r²SCAN predicts that PdNb2O6 [Immm] has a clamped-ion dielectric permittivity ε(∞) of 7.49, a wavenumber of the softest optical phonon of -214 cm-1 and a top of the phonon spectrum at Γ with the LO–TO correction applied of 858 cm-1.